With DFT-PBEsol, we obtain for Hf3V4N7 in C2/m a lowest optical phonon at the zone centre (negative if imaginary) of 82.18 cm⁻¹.
Calculations on As<sub>2</sub>OPb<sub>4</sub> in I4mm, No. 107 with MACE-MPA-0 (machine-learned potential) yield a lowest optical phonon at the zone centre (negative if imaginary) of -63.53 cm⁻¹.
Calculations on Mg2SrUO6 in R-3 with PBEsol+U+D4 yield a lowest optical phonon at the zone centre (negative if imaginary) of 104.0 cm⁻¹, a mean electronic relative permittivity of 3.872, a long-wavelength refractive index (mean over directions) of 1.968 and a birefringence (extraordinary less ordinary index) of 0.134.
With DFT-PBEsol, we obtain for N<sub>6</sub>SSb<sub>4</sub> in Pnnm, No. 58 a lowest optical phonon at the zone centre (negative if imaginary) of -181.1 cm⁻¹.
With DFT-r2SCAN, we obtain for LaSH in P-6m2 a lowest optical phonon at the zone centre (negative if imaginary) of 202.2 cm⁻¹.
With MACE-MPA-0 (machine-learned potential), we obtain for CdO<sub>4</sub>PbZn in P2/m, No. 10 a lowest optical phonon at the zone centre (negative if imaginary) of -50.67 cm⁻¹.
Calculations on C18H8N4O2 in P21/c with HSE06+D3(BJ) (remark: doubtful: the cell isn't fully relaxed) yield a lowest optical phonon at the zone centre (negative if imaginary) of 24.92 cm⁻¹.
Calculations on C3H6CrN2O6 in P21/m with rVV10 yield a lowest optical phonon at the zone centre (negative if imaginary) of -31.01 cm⁻¹.
With MACE-MPA-0 (machine-learned potential), we obtain for C<sub>2</sub>Hf<sub>2</sub>Ta in R-3m, No. 166 a lowest optical phonon at the zone centre (negative if imaginary) of 93.06 cm⁻¹.
Calculations on CsKSb<sub>3</sub> in Fmmm, No. 69 with PET-MAD-S 1.6 (machine-learned potential) yield a lowest optical phonon at the zone centre (negative if imaginary) of 34.83 cm⁻¹.
Calculations on C<sub>12</sub>H<sub>10</sub>I<sub>2</sub>CdN<sub>2</sub>O<sub>4</sub> in P-1, No. 2 with rVV10 yield a lowest optical phonon at the zone centre (negative if imaginary) of 29.03 cm⁻¹.
With DFT-PBEsol, we obtain for O<sub>6</sub>RuSrTe in P312, No. 149 a lowest optical phonon at the zone centre (negative if imaginary) of 124.4 cm⁻¹.
Calculations on ScCu2O4 in I41/a with SevenNet-l3i5 (machine-learned potential) yield a lowest optical phonon at the zone centre (negative if imaginary) of 145.2 cm⁻¹.
With MACE-MPA-0 (machine-learned potential), we obtain for MgO<sub>8</sub>P<sub>2</sub>Sn in C2/m, No. 12 a lowest optical phonon at the zone centre (negative if imaginary) of 129.3 cm⁻¹.
Calculations on F<sub>6</sub>NiRu in P312, No. 149 with PET-OMat-S (machine-learned potential) yield a lowest optical phonon at the zone centre (negative if imaginary) of 138.5 cm⁻¹.
With CHGNet 0.3.0 (machine-learned potential), we obtain for C<sub>2</sub>CoPu in Amm2, No. 38 ((001) biaxial strain, ε = +2.25%) a lowest optical phonon at the zone centre (negative if imaginary) of 113.4 cm⁻¹.
Calculations on Mo6SnGe in P4/mmm with PET-MAD-S 1.6 (machine-learned potential) yield a lowest optical phonon at the zone centre (negative if imaginary) of 68.73 cm⁻¹.
With MACE-MPA-0 (machine-learned potential), we obtain for Al<sub>4</sub>Ir<sub>5</sub>Mn in P4/mmm, No. 123 a lowest optical phonon at the zone centre (negative if imaginary) of 62.27 cm⁻¹.
With SevenNet-0 (machine-learned potential), we obtain for Ag<sub>2</sub>CuIn<sub>2</sub>Pd in P3m1, No. 156 a lowest optical phonon at the zone centre (negative if imaginary) of 39.14 cm⁻¹.
Calculations on V3Mo13 in Amm2 with DFT-PBEsol yield a lowest optical phonon at the zone centre (negative if imaginary) of 118.2 cm⁻¹.
Calculations on AsIrTe in Pca2<sub>1</sub>, No. 29 with DFT-PBEsol yield a lowest optical phonon at the zone centre (negative if imaginary) of 101.7 cm⁻¹, an onset of strong absorption (10 per μm) of 1.687 eV, a reflectance at 589 nm of 52.40 %, a refractive index at 589 nm of 5.846, an extinction coefficient at 589 nm of 1.502 and a refractive index at 193 nm of 1.435.
Calculations on NbAgCu4 in F-43m with DFT (LDA) yield a lowest optical phonon at the zone centre (negative if imaginary) of 117.5 cm⁻¹.
Calculations on CuGaY in C2/m, No. 12 with SevenNet-0 (machine-learned potential) yield a lowest optical phonon at the zone centre (negative if imaginary) of 60.33 cm⁻¹.
With DFT-PBEsol, we obtain for HgSeSi in P3m1, No. 156 a lowest optical phonon at the zone centre (negative if imaginary) of 75.85 cm⁻¹.